crystal  symmetry  case  functional  remark  surface formation energy [J m-2]
ordered In0.5Ga0.5N(010) surface  Cm, No. 8  thickness t = 6.8 Å  r²SCAN  doubtful: it includes the strain energy of another functional's geometry  1.53